{"formula": "Ta₂RuPtSn₂", "sg": "I4̄2d, #122", "case": "tin-site vacancy", "xc": "r2SCAN with HSE06 band edges", "remark": "further charges may be stable", "trap level E_t − E_v (1+/0) [eV]": 0.62, "trap depth E_c − E_t (1+/0) [eV]": 0.83, "trap level E_t − E_v (0/1-) [eV]": 0.85, "trap depth E_c − E_t (0/1-) [eV]": 0.60, "trap level E_t − E_v (1-/2-) [eV]": 0.97, "trap depth E_c − E_t (1-/2-) [eV]": 0.47}